Simulation summary

With GGA-PBEsol, we obtain for monoclinic aluminium orthovanadate (AlVO4) in No. 12 (remark: doubtful) a harmonic average of the effective mass of holes over crystal directions of 3.077 m_e.
Calculations on MgCdTe2 in Cm with LDA yield a harmonic average of the effective mass of holes over crystal directions of 0.265 m_e.
With optB88-vdW, we obtain for monoclinic Mg2O8Si3 in No. 12 a harmonic average of the effective mass of holes over crystal directions of 3.043 m_e.
Calculations on InSnTe in R-3m with HSE06+D3(BJ) (remark: doubtful: the gap is so narrow that the bands may be inverted) yield a harmonic average of the effective mass of holes over crystal directions of 0.068 m_e.
Calculations on rhombohedral LiPo2Y in No. 166 with GGA-PBEsol yield a harmonic average of the effective mass of holes over crystal directions of 0.238 m_e, an arithmetic mean of the Voigt and Reuss shear moduli of 19.78 GPa, a Hill-averaged Young's modulus of 49.57 GPa, an elastic modulus C11 of 66.11 GPa and an elastic modulus C12 of 19.26 GPa.
Calculations on tetragonal CaCu2GeSe4 in No. 121 with r²SCAN yield a harmonic average of the effective mass of holes over crystal directions of 0.750 m_e.
Calculations on tetragonal BiGaPd2Ti2 in No. 122 with TASK yield a harmonic average of the effective mass of holes over crystal directions of 0.825 m_e.
Calculations on Y3Sc2InN6 in C2/m with r²SCAN+D3(BJ) yield a harmonic average of the effective mass of holes over crystal directions of 0.487 m_e.
With r²SCAN, we obtain for orthorhombic As2BiLi12P in No. 44 (remark: doubtful) a harmonic average of the effective mass of holes over crystal directions of 0.430 m_e.
Calculations on Ba4Bi2S in I4/mmm with GGA-PBEsol yield a harmonic average of the effective mass of holes over crystal directions of 0.390 m_e.
With LDA, we obtain for tetragonal C5Si2Sn in No. 82 a harmonic average of the effective mass of holes over crystal directions of 0.457 m_e.
With r²SCAN+rVV10, we obtain for a 2D slab of monoclinic palladium(II) selenite (PdSeO3) in No. 12 (2-layer) a harmonic average of the effective mass of holes over crystal directions of 1.212 m_e.
Calculations on trigonal CsIO6Pd in No. 149 with r²SCAN (remark: doubtful) yield a harmonic average of the effective mass of holes over crystal directions of 4.114 m_e.
With r²SCAN, we obtain for monoclinic CdInLiSe3 in No. 8 (remark: doubtful) a harmonic average of the effective mass of holes over crystal directions of 0.463 m_e.
With optB88-vdW, we obtain for Y3Sc3In2N8 in P2/m a harmonic average of the effective mass of holes over crystal directions of 0.421 m_e.
Calculations on orthorhombic AgInSe3Sn in No. 63 with GGA-PBEsol yield a harmonic average of the effective mass of holes over crystal directions of 0.379 m_e, an arithmetic mean of the Voigt and Reuss shear moduli of 18.55 GPa, a Hill-averaged Young's modulus of 47.78 GPa, a νH of 0.288 and a longitudinal wave speed cL in a polycrystal of 3.063 km/s.
Calculations on monoclinic Cd2F8Si in No. 12 with HLE17 (remark: doubtful) yield a harmonic average of the effective mass of holes over crystal directions of 3.338 m_e.
With GGA-PBEsol, we obtain for monoclinic FrGaS2 in No. 15 a harmonic average of the effective mass of holes over crystal directions of 2.300 m_e.
With r²SCAN+D3(BJ), we obtain for orthorhombic BrI in No. 63 a harmonic average of the effective mass of holes over crystal directions of 1.328 m_e, an arithmetic mean of the Voigt and Reuss shear moduli of 4.94 GPa, a Hill-averaged Young's modulus of 12.73 GPa and a νH of 0.288.
Calculations on a 2D slab of rhombohedral germanium(II) selenide (GeSe) in No. 166 (2-layer) with TPSS yield a harmonic average of the effective mass of holes over crystal directions of 0.263 m_e.
With r²SCAN+D3(BJ), we obtain for BaSeP2O8 in C2/m (remark: doubtful) a harmonic average of the effective mass of holes over crystal directions of 2.581 m_e.
With PBEsol+D3(BJ), we obtain for monoclinic BeCl3Cs in No. 12 (remark: doubtful) a harmonic average of the effective mass of holes over crystal directions of 4.441 m_e.
Calculations on CaTl2I4 in C2/m with optB88-vdW yield a harmonic average of the effective mass of holes over crystal directions of 0.503 m_e.
Calculations on triclinic ordered Ta1.5Nb0.5O3 in No. 2 with r²SCAN yield a harmonic average of the effective mass of holes over crystal directions of 1.421 m_e and a formation energy referenced to the R-3 phases of Nb2O3 and Ta2O3 of -18.38 meV atom⁻¹.